Calculated properties

Compound, Space group, Functional, Formation enthalpy [eV per atom]
tetragonal SiUY, P4/nmm, r²SCAN, -0.52
tetragonal Cl6Rb2Sb, P4/mmm, HSE06, -1.43